the aqueous cleavage of the Si-N bond of SiF3-NHSiH3 (a cluster model of silicon nitride) by HF (1 further explicit water, etchant at 1 mol/L, associative path) was studied in ωB97M-V/SMD//B3LYP-D4 (remark: this method missed its lab check), where its electronic energy of the reactant complex relative to the separated reactants equals -14.8 kJ/mol, its electronic energy of the first transition state relative to the separated reactants (Si-F forms and H transfer) equals -16.1 kJ/mol, its electronic energy of the first intermediate relative to the separated reactants (adduct) equals -27.2 kJ/mol, its electronic energy of the second transition state relative to the separated reactants (H transfer) equals -12.8 kJ/mol, its electronic energy of the second intermediate relative to the separated reactants (adduct) equals -81.2 kJ/mol and its electronic energy of the third transition state relative to the separated reactants (Si-O forms) equals -73.9 kJ/mol.

the aqueous cleavage of the Ga-O bond of GaCl2(H2O)-OGa(OH)2(H2O) (a cluster model of Ga2O3) by H2O2 (keeping its O-O bond) (3 further explicit waters, etchant at 1 mol/L, a path on which the metal first binds the new group) was studied in ωB97M-V/SMD//B3LYP-D4 (remark: this method missed its lab check; includes the metal's uptake of water; the metal may hold too few waters; forms with a further bridge, which can be much lower, were left out), where its electronic energy of the reactant complex relative to the separated reactants equals -76.1 kJ/mol, its electronic energy of the first transition state relative to the separated reactants (Ga-O forms and H transfer) equals -55.1 kJ/mol, its electronic energy of the intermediate relative to the separated reactants (with the bond whole and a new group other than water on the metal) equals -76.7 kJ/mol, its electronic energy of the second transition state relative to the separated reactants (Ga-O breaks) equals -57.0 kJ/mol and its electronic energy of the product complex relative to the separated reactants equals -69.6 kJ/mol.

Within ωB97M-V/SMD//B3LYP-D4, the wet-etch step in which water, helped by NH3, breaks the Si-Si bond of Si(OH)2-Si on an edge of a ten-atom silicon cluster terminated by H (cluster model of the (100) Si face) (3 further explicit waters, etchant at 1 mol/L, associative path) (remark: this method missed its lab check) is found to have an electronic energy of the reactant complex relative to the separated reactants of -61.1 kJ/mol, an electronic energy of the first transition state relative to the separated reactants (Si-O forms and H transfer) of -20.5 kJ/mol, an electronic energy of the first intermediate relative to the separated reactants (adduct) of -44.7 kJ/mol, an electronic energy of the second transition state relative to the separated reactants (Si-Si breaks) of -41.1 kJ/mol, an electronic energy of the second intermediate relative to the separated reactants (with the bond broken and a new group on the center) of -73.9 kJ/mol and an electronic energy of the third transition state relative to the separated reactants (H transfer) of -41.1 kJ/mol.

the cleavage of the Si–O bond in Si(OH)3-OH by aqueous H3PO4 (2 further explicit waters, etchant at 1 mol/L, associative path) was studied in ωB97M-V/SMD//B3LYP-D4 (remark: this method missed its lab check), where its electronic energy of the reactant complex relative to the separated reactants equals -42.9 kJ/mol, its electronic energy of the first transition state relative to the separated reactants (Si-O forms) equals -10.9 kJ/mol, its electronic energy of the first intermediate relative to the separated reactants (adduct) equals -12.6 kJ/mol, its electronic energy of the second transition state relative to the separated reactants (H transfer) equals -6.0 kJ/mol, its electronic energy of the second intermediate relative to the separated reactants (adduct) equals -22.0 kJ/mol and its electronic energy of the third transition state relative to the separated reactants (Si-O breaks) equals -20.8 kJ/mol.

the aqueous cleavage of the Si-H bond of Si-H on the dimer of a nine-atom cage cut from Si(100) and capped with H (a cluster model of silicon) by acid hydrolysis with H3O⁺ (3 further explicit waters, etchant at 1 mol/L, direct path with no adduct) was studied in ωB97M-V/SMD//B3LYP-D4 (remark: this method missed its lab check; probably too high, as the hydronium must stay beside the bond), where its electronic energy of the reactant complex relative to the separated reactants equals -25.1 kJ/mol, its electronic energy of the transition state relative to the separated reactants (Si-O forms, Si-H breaks and H transfer) equals 124.2 kJ/mol and its electronic energy of the product complex relative to the separated reactants equals -38.5 kJ/mol.

H3PO4 attack on an AlCl2(H2O)-PH2 cluster representing AlP with Al–P bond rupture in aqueous medium (3 further explicit waters, etchant at 1 mol/L, a path on which the metal first binds the new group) was studied in ωB97M-V/SMD//B3LYP-D4 (remark: this method missed its lab check; includes the metal's uptake of water; the metal may hold too few waters), where its electronic energy of the reactant complex relative to the separated reactants equals -57.7 kJ/mol, its electronic energy of the first transition state relative to the separated reactants (H transfer) equals -51.0 kJ/mol, its electronic energy of the first intermediate relative to the separated reactants (with the bond whole and no new group other than water on the metal) equals -145.5 kJ/mol, its electronic energy of the second intermediate relative to the separated reactants (with the bond whole and a new group other than water on the metal) equals -119.2 kJ/mol, its electronic energy of the third transition state relative to the separated reactants (H transfer) equals -116.0 kJ/mol and its electronic energy of the third intermediate relative to the separated reactants (with the bond whole and a new group other than water on the metal) equals -172.0 kJ/mol.

the aqueous cleavage of the Si-Ge bond of Si(OH)2-Ge on an edge of a ten-atom cage cut from silicon and capped with H, as on a (100) face, with Si elsewhere (a cluster model of SiGe) by water (3 further explicit waters, in pure water, associative path) was studied in ωB97M-V/SMD//B3LYP-D4 (remark: this method missed its lab check), where its electronic energy of the reactant complex relative to the separated reactants equals -48.7 kJ/mol, its electronic energy of the first transition state relative to the separated reactants (Si-O forms) equals -4.2 kJ/mol, its electronic energy of the first intermediate relative to the separated reactants (adduct) equals -8.5 kJ/mol, its electronic energy of the second transition state relative to the separated reactants (Si-Ge breaks and H transfer) equals 9.6 kJ/mol, its electronic energy of the second intermediate relative to the separated reactants (with the bond broken and a new group on the center) equals -10.5 kJ/mol and its electronic energy of the third transition state relative to the separated reactants (2 H transfers) equals 6.4 kJ/mol.

Within ωB97M-V/SMD//B3LYP-D4, H3PO4 attack on a Sn(OH)3-OSn(OH)3 cluster representing SnO2 with Sn–O bond rupture in aqueous medium (3 further explicit waters, etchant at 1 mol/L, a path on which the metal first binds the new group) (remark: this method missed its lab check; includes the metal's uptake of water; the metal may hold too few waters; forms with a further bridge, which can be much lower, were left out) is found to have an electronic energy of the reactant complex relative to the separated reactants of -171.4 kJ/mol, an electronic energy of the intermediate relative to the separated reactants (with the bond whole and a new group other than water on the metal) of -216.7 kJ/mol, an electronic energy of the second transition state relative to the separated reactants (Sn-O breaks) of -158.3 kJ/mol and an electronic energy of the product complex relative to the separated reactants of -183.8 kJ/mol.

the solution-phase Si-Si bond oxidation of SiF3-SiH3 (Si cluster model, oxidizer: H2SO5, solvent: water) (3 further explicit waters, etchant at 1 mol/L, its parts already together, multistep oxidation) was studied in ωB97M-V/SMD//B3LYP-D4 (remark: this method missed its lab check), where its electronic energy of the reactant complex relative to the separated reactants equals -18.6 kJ/mol, its electronic energy of the first transition state relative to the separated reactants (Si-O forms and H transfer) equals 11.7 kJ/mol, its electronic energy of the intermediate relative to the separated reactants (adduct) equals 6.0 kJ/mol, its electronic energy of the second transition state relative to the separated reactants (Si-O forms, Si-Si breaks, O-O breaks and H transfer) equals 19.7 kJ/mol and its electronic energy of the product complex relative to the separated reactants equals -574.5 kJ/mol.

Within ωB97M-V/SMD//B3LYP-D4, the aqueous cleavage of the Si-N bond of Si(NH2)(OH)2-NH2 (a cluster model of silicon nitride) by F⁻ with NH4⁺ (3 further explicit waters, etchant at 1 mol/L, its parts already together, associative path) (remark: this method missed its lab check) is found to have an electronic energy of the reactant complex relative to the separated reactants of -52.3 kJ/mol, an electronic energy of the first transition state relative to the separated reactants (Si-F forms) of -27.1 kJ/mol, an electronic energy of the first intermediate relative to the separated reactants (adduct) of -50.0 kJ/mol, an electronic energy of the second transition state relative to the separated reactants (H transfer) of -31.4 kJ/mol, an electronic energy of the second intermediate relative to the separated reactants (adduct) of -87.6 kJ/mol and an electronic energy of the third transition state relative to the separated reactants (Si-N breaks) of -46.3 kJ/mol.

Si–Ge oxidation by HO2⁻(aq) in SiGe modeled as the Si(GeH3)(OH)F-GeH3 cluster (3 further explicit waters, etchant at 1 mol/L, multistep oxidation) was studied in ωB97M-V/SMD//B3LYP-D4 (remark: this method missed its lab check), where its electronic energy of the reactant complex relative to the separated reactants equals -83.1 kJ/mol, its electronic energy of the first transition state relative to the separated reactants (Si-O forms and 2 H transfers) equals -37.4 kJ/mol, its electronic energy of the first intermediate relative to the separated reactants (adduct) equals -95.6 kJ/mol, its electronic energy of the second transition state relative to the separated reactants (Si-Ge breaks) equals -76.8 kJ/mol, its electronic energy of the second intermediate relative to the separated reactants (with the bond broken and a new group on the center) equals -95.8 kJ/mol and its electronic energy of the third transition state relative to the separated reactants (Ge-O forms, O-O breaks and H transfer) equals -41.6 kJ/mol.

Within ωB97M-V/SMD//B3LYP-D4, the attack of two HF on the Si–O bond of Si(NH2)3–OSiH3 (SiON cluster model) in water (3 further explicit waters, etchant at 1 mol/L, its parts already together, associative path) (remark: this method missed its lab check) is found to have an electronic energy of the reactant complex relative to the separated reactants of -71.8 kJ/mol, an electronic energy of the first transition state relative to the separated reactants (Si-F forms and H transfer) of -63.4 kJ/mol, an electronic energy of the first intermediate relative to the separated reactants (adduct) of -124.4 kJ/mol, an electronic energy of the second transition state relative to the separated reactants (H transfer) of -116.9 kJ/mol, an electronic energy of the second intermediate relative to the separated reactants (adduct) of -155.5 kJ/mol and an electronic energy of the third transition state relative to the separated reactants (Si-F forms) of -130.1 kJ/mol.